B1 BaO with 4 substitutional Ca on the Ba sublattice per 16-formula-unit supercell, one special quasirandom structure, stress-free, space group P1, pseudo-cubic axes ordered a ≤ b ≤ c
functional: DFT-LDA
remark: not checked against measurements
a: 5.208 angstrom
lattice parameter b: 5.249 angstrom
cell parameter along the c axis: 5.405 angstrom
cell volume per formula unit: 36.94 Å^3
max. cell-angle deviation from 90°: 0.4 °